Simulation summary

According to HISS, ordered CdS$_{0.2}$Se$_{0.4}$Te$_{0.4}$(010) in Cm (6.6 Å film) has an ionisation energy of 6.2 eV.
According to DFT-HSE06, a (11$\bar{2}$0) thin film of La$_2$PdCuO$_6$ (about 8 Å thick) (remark: doubtful) has an ionisation energy of 6.2 eV.
According to DFT-HSE06, CaZrNi$_2$Sb$_2$(11$\bar{2}$0) in R3m (4.3 Å film) has an ionisation energy of 3.8 eV.
At the HISS+SOC level, Rb$_4$Au$_2$O(010) in C2/m (6.5 Å film) shows an ionisation energy of 3.5 eV.